Computed values

crystal & space group & functional & remark & result \\
\hline
Sr₃PbMn₄O₁₂ & No. 229 & r2SCAN+U & - & highest magnetic moment on any atom 2.51 μB; magnetization 0.00 T; FM stabilisation energy against the most favourable competing order -51 meV per magnetic atom \\
AgCoCrF6 & Pc & r2SCAN+U & - & highest magnetic moment on any atom 2.65 μB; magnetization 0.60 T; FM stabilisation energy against the most favourable competing order 2 meV per magnetic atom \\
CeCu₃Mn₄O₁₂ & No. 204 & DFT (r2SCAN) & - & highest magnetic moment on any atom 2.89 μB; magnetization 0.66 T; abs((N_↑ − N_↓)/(N_↑ + N_↓)) at E_F 96 %; FM stabilisation energy against the most favourable competing order -83 meV per magnetic atom \\
NpNiB₄ & No. 55 & DFT-PBEsol & the magnetic order is undecided & highest magnetic moment on any atom 2.44 μB; magnetization 0.59 T; abs((N_↑ − N_↓)/(N_↑ + N_↓)) at E_F 20 % \\
YbH₃ & No. 225 & DFT (r2SCAN) & - & highest magnetic moment on any atom 0.50 μB; magnetization 0.00 T; abs((N_↑ − N_↓)/(N_↑ + N_↓)) at E_F 0.0 %; FM stabilisation energy against the most favourable competing order -8 meV per magnetic atom \\
Na2ReBr6 & P42/mnm & r2SCAN+rVV10 & - & highest magnetic moment on any atom 1.96 μB; magnetization 0.00 T; FM stabilisation energy against the most favourable competing order -9 meV per magnetic atom \\
Tb₂CuGe₄O₁₂ & No. 2 & DFT-PBE & 4f moments left out & highest magnetic moment on any atom 0.63 μB; magnetization 0.00 T; FM stabilisation energy against the most favourable competing order -1 meV per magnetic atom \\
FePd₂Te₂ & No. 72 & DFT (r2SCAN) & - & highest magnetic moment on any atom 2.95 μB; magnetization 0.30 T; abs((N_↑ − N_↓)/(N_↑ + N_↓)) at E_F 17 %; FM stabilisation energy against the most favourable competing order 4 meV per magnetic atom \\